Calculated properties

1. PtMo4Ta5(101) (space group P4/mmm), 6.3 Å thin film: DFT (r2SCAN) calculated band gap 0.00 eV